Fr2KScBr2Cl4 (I4/mmm) | HSE | computed minimum direct energy gap: 5.211 eV
Na2LiTaS4 (sodium lithium tantalum sulfide) (P-42m), +2% uniaxial strain parallel to [100] | HSE | computed minimum direct energy gap: 4.307 eV | elastic strain energy: 1.101 meV atom⁻¹ | longitudinal stress in uniaxial tension (+) or compression (−): 0.475 GPa
Cs2Li2ThO4 (cesium lithium thorium oxide) (C2/m) | HSE | computed minimum direct energy gap: 5.154 eV | G_Hill: 20.92 GPa | Young's modulus E in the Hill approximation: 54.78 GPa | Poisson's ratio (Hill): 0.309 | polycrystalline longitudinal elastic wave velocity vl: 3.544 km/s | transverse acoustic velocity vT in polycrystalline form: 1.862 km/s
In2Al2PSb3 (P-4m2) | DFT-LDA | computed minimum direct energy gap: 0.447 eV